{"formula": "Zn3Hg5Se4Te4", "sg": "Cm", "case": "P1 order with 50% unlike pairs", "xc": "r²SCAN", "E_form [eV/atom]": -0.35}
{"formula": "MnPt2PdCo2 intermetallic", "sg": "P4mm", "xc": "PBEsol", "E_form [eV/atom]": -0.03}
{"formula": "iron nickel silicide Fe2Ni9Si", "sg": "P4/mmm", "xc": "r²SCAN", "E_form [eV/atom]": -0.22}
{"formula": "RbIF6", "sg": "R-3m", "xc": "PBEsol", "E_form [eV/atom]": -2.01}
{"formula": "HgCd2Te3", "sg": "Imm2", "xc": "r²SCAN", "E_form [eV/atom]": -0.44}
{"formula": "cesium lanthanum lead fluoride CsLaPbF6", "sg": "P31c", "case": "P3 ordered phase, 100% dissimilar pairs", "xc": "r²SCAN", "E_form [eV/atom]": -3.51}
{"formula": "WCo3 intermetallic", "sg": "Pm-3n", "xc": "PET-OMat-S (machine-learned potential)", "E_form [eV/atom]": 0.11}
{"formula": "barium vanadium oxide Ba2VO4", "sg": "I4/mmm", "xc": "PBEsol", "E_form [eV/atom]": -2.78}
{"formula": "Ag5Cu3 intermetallic", "sg": "I4mm", "xc": "PET-OMAD-S (machine-learned potential)", "E_form [eV/atom]": 0.07}
{"formula": "ordered Sr0.75Ca0.25O", "sg": "Pm-3m", "xc": "MACE-MPA-0 (machine-learned potential)", "E_form [eV/atom]": -2.88}
{"formula": "In6S4Se2Te3", "sg": "Cm", "xc": "rev-vdW-DF2", "E_form [eV/atom]": -0.44}
{"formula": "Mo4IrPt2Ni", "sg": "Amm2", "xc": "r²SCAN", "E_form [eV/atom]": -0.11}
{"formula": "barium gold bismuth phosphide Ba4Au2BiP", "sg": "Pmmm", "xc": "r²SCAN", "E_form [eV/atom]": -1.04}
{"formula": "tantalum vanadium oxide TaVO4", "sg": "Pmc2_1", "xc": "LDA", "remark": "doubtful: it includes the strain energy of another functional's geometry", "E_form [eV/atom]": -2.83}
{"formula": "niobium molybdenum selenide Nb2Mo3Se10", "sg": "Cm", "xc": "r²SCAN+D3(BJ)", "E_form [eV/atom]": -0.85}
{"formula": "Co3AgNi4 intermetallic", "sg": "P4/mmm", "xc": "MACE-MPA-0 (machine-learned potential)", "E_form [eV/atom]": 0.09}